At the r²SCAN level, Ti3SbN (Cmcm) shows a net spin moment of 0.00 μB per atom.